DFT results

With r2SCAN meta-GGA, we obtain for Cd3(SeO3)2Cl2 (C2/m) a formation energy from the elements of -1.16 eV atom⁻¹.
Calculations on monoclinic Cr7Se8 (C2/m, No. 12) with r2SCAN meta-GGA yield a resistivity–mean free path product along the worst axis of 52.1 ×10⁻¹⁶ Ω m² and a degree of spin polarization of the current of 100 %.
With r2SCAN meta-GGA, we obtain for orthorhombic MgZr2In3 (Cmmm, No. 65) an average interband contribution to Im(ε) in the 800–2500 nm range of 22.
Calculations on triclinic Mo2O2(PO4)(P2O7) (P-1, No. 2) with HSE06 hybrid DFT yield a calculated band gap of 1.44 eV.
Calculations on tetragonal La2Sc2Ge2H (I4/mmm, No. 139) with r2SCAN meta-GGA yield a free-carrier plasma energy without interband screening of 2.19 eV, a minimum unscreened plasma energy over polarizations of 1.50 eV, a lowest-energy plasmon of 13.95 eV, a solar absorptance of an opaque sample of 55 %, a visible transmittance T_vis at a film thickness of 10 nm of 30 % and a width of the hyperbolic region of 0.00 eV.
Calculations on monoclinic Pt(NO3)2 (P2_1/c, No. 14) with r2SCAN+rVV10 shifted to the HSE06 gap yield an energy at which direct absorption first reaches 1 per micrometre of 3.88 eV, a calculated blueshift of the absorption onset from the bandgap of 0.29 eV, an energy at which direct absorption first reaches 10 per micrometre of 4.07 eV, an α_direct at λ = 589 nm of 0.00 per μm and an ideal solar cell efficiency for a 0.5 μm thick absorber with direct absorption only of 0.3 %.
With r2SCAN meta-GGA, we obtain for orthorhombic Mg5PtAu6 (Immm, No. 71) a N(EF) including spin-orbit coupling of 0.27 per eV per atom.
Calculations on monoclinic LaSbP2 (Cm, No. 8) with r2SCAN meta-GGA yield a formation energy from the elements of -0.87 eV atom⁻¹.
With r2SCAN meta-GGA, we obtain for NaSrBO3 (P21/c) an avg. Bader charge (Na) of 0.87 e, an avg. Bader charge (Sr) of 1.63 e, an avg. Bader charge (B) of 2.38 e and an avg. Bader charge (O) of -1.63 e.
Calculations on orthorhombic Sr3Ni4Ir2As6 (Immm, No. 71) with r2SCAN meta-GGA yield an average Bader volume per Sr atom of 18.8 Å³, an average Bader volume per Ni atom of 13.3 Å³, an average Bader volume per Ir atom of 21.8 Å³ and an average Bader volume per As atom of 22.2 Å³.
Calculations on monoclinic SrPaBr6 (C2/c, No. 15) with r2SCAN+rVV10 yield a formation energy from the elements of -1.94 eV atom⁻¹.
Calculations on tvalchrelidzeite (Hg3SbAsS3) with r2SCAN+rVV10 yield a formation energy from the elements of -0.21 eV atom⁻¹.